First-principles data

Crystal  Symmetry  System  Functional  Remark  Result
molybdenum silicide Mo2Si  I4/mmm, tetragonal  -  PBEsol  -  phonon-limited basal-plane resistivity at 300 K 31.76 μΩ·cm; phonon-induced electrical resistivity in the c direction at 300 K 33.23 μΩ·cm; λep 0.736; electron mean free path λ (300 K) 3.485 nm
Ta-Au compound TaAu5  C2/m, monoclinic  (001) in-plane biaxial strain of +1.5%  EAM (force field)  doubtful: it relaxed to a cell whose proportions differ from the given one's by over 8%; without LO-TO splitting  maximum zone-center phonon frequency (no LO-TO splitting) 124 cm⁻¹
beryllium magnesium tin arsenide BeMgSn2As4  I-4, tetragonal  -  LDA  -  theoretical smallest direct gap 0.402 eV
calcium magnesium arsenide CaMg5As4  P-3m1, trigonal  -4.5% equibiaxial strain in (10-10), other strain components zero  PBEsol  -  theoretical smallest direct gap 1.474 eV
β-Ti3Au  Pm-3n, cubic  -  HISS  -  electronic density of states near the Fermi level (within about 0.4 eV) 0.626 states/eV per atom
antiperovskite La3InO  Pm-3m, cubic  uniaxial [110] strain of +0.75%  PBEsol  -  cell volume per atom 25.3 Å^3/atom
Ti2ZrMoC4  Pmmm  -  r2SCAN+SOC  -  theoretical VBM–CBM gap 0.00 eV
Ag-Pd-Al compound AgPd3Al3  Imm2, orthorhombic  -  PET-OMAD-S (machine-learned potential)  -  cell volume per atom 14.9 Å^3/atom
Sr2Ni2Ru2Si3Ge  C2, monoclinic  (001) in-plane biaxial strain of -0.75%  r2SCAN  -  cell parameter a 5.665 angstrom; unit cell dimension b 10.80 angstrom; c 5.727 angstrom; ρ_calc 6.175 g/cc; average nearest-neighbor distance 2.504 angstrom; smallest first-neighbour distance of ruthenium 2.324 angstrom
MoGeAs  P3_212, trigonal  -  MACE-MPA-0 (machine-learned potential)  -  c44 34.88 GPa; Poisson's ratio νH in the Hill approximation 0.340; longitudinal sound speed in the polycrystalline material 4.979 km s⁻¹; isotropic aggregate VS 2.451 km s⁻¹; Debye temperature ΘD from the average sound velocity 328.7 K
antiperovskite Ba3SnO  Pm-3m, cubic  -  MS0  -  theoretical VBM–CBM gap 0.00 eV
NbSi3C3Sn  Pm, monoclinic  -  PBEsol  -  bulk elastic modulus 118 GPa
scandium germanide ScGe2  Cmcm, orthorhombic  -  LDA  without LO-TO splitting  maximum zone-center phonon frequency (no LO-TO splitting) 284 cm⁻¹
MgZrRuAu  P4mm  -  PBEsol  -  lowest q = 0 optical phonon frequency ν_opt (minus sign if imaginary) 94.70 cm⁻¹; phonon-limited basal-plane resistivity at 300 K 29.09 μΩ·cm; phonon-induced electrical resistivity in the c direction at 300 K 20.28 μΩ·cm; λep 0.465; electron mean free path λ (300 K) 5.907 nm
orthorhombic OsB2  Pmmn  -1% biaxial strain in the (001) plane  r2SCAN  -  longest Os–X distance (X = first-shell neighbor) 2.299 angstrom; (001) out-of-plane strain 0.400 %
ZrV2C2  Immm  -  r2SCAN+SOC  -  cell volume per atom 12.3 Å^3/atom